Computed values

Q: What does PBE give for ordered Hf0.25Zr0.5Ti0.25O2 [No. 6] ((001)-plane biaxial strain: -1.5%)?
A: The mean atomic volume is 20.1 A^3/atom.

Q: What does PBEsol give for ordered Ga0.5Al0.5P [No. 115] (constrained to the GaAlAs2 lattice)?
A: The avg. NN distance rNN is 2.455 Å and the average nearest-neighbor distance at the 4-coordinate P site is 2.456 Å.

Task: estimate the PBEsol result for tetragonal ZrO2 (under uniaxial strain of +3% in the [001] direction).
Answer: computed smallest valence-to-conduction band gap at the same k-point 4.159 eV
When ZrO2 (tetragonal, P42/nmc) is measured, the smallest direct gap is 5.87 eV (film, nanostructure, 5 nm layers in Al2O3 nanolaminate, Al2O3 absorption subtracted, optical transmission and reflection).

Q: What does SCAN give for an atomically thin sheet of ordered CrICl0.5Br1.5 (-0.5% in-plane biaxial strain) (remark: doubtful)?
A: The conduction band minimum below the vacuum level is 4.72 eV.

Q: What does LDA give for δ-Ni3Nb?
A: The density of electronic states g(E) within roughly 0.2 eV on either side of the Fermi level is 0.643 states/eV per atom.

Task: estimate the LAK result for ilmenite SnCdO3 [No. 148] (remark: doubtful: it includes the strain energy of another functional's geometry).
Answer: total-energy difference E − E_C2/m -106.6 meV atom⁻¹

Q: What does PET-OMAD-S (machine-learned potential) give for Al7Cu3Ir2Ru2 [No. 99] ((100)-plane biaxial strain: -1.2%)?
A: The mean atomic volume is 12.9 A^3/atom.

Q: What does PBEsol give for Nb3Ta3CN5 [No. 8] ((001)-plane biaxial strain: -0.8%)?
A: The mean atomic volume is 10.4 A^3/atom.